Within EAM (force field), TaNi5 in C2/m is found to have a Hill-averaged shear modulus G$_H$ of 86.10 GPa, a polycrystalline Young's modulus (Hill) of 226.1 GPa, a Voigt-Reuss-Hill Poisson ratio ν$_{VRH}$ of 0.313, a longitudinal wave speed c$_L$ in a polycrystal of 5.278 km/s, a transverse elastic wave velocity in the polycrystal of 2.755 km/s and a Debye temperature Θ$_D$ from the average sound velocity of 405.7 K.